{"compound": "Ir(111) (clean surface)", "system": "ordered monolayer of the phosphonic acid C18H39O3P (R-PO(OH)2 → RPO3H* + ½ H2, R = octadecyl), Γ = 4.49 molecules nm⁻², 2/cell", "method": "BEEF-vdW on rev-vdW-DF2 geometries", "remark": "not checked against measurements", "work function of the bare surface [eV]": 5.72}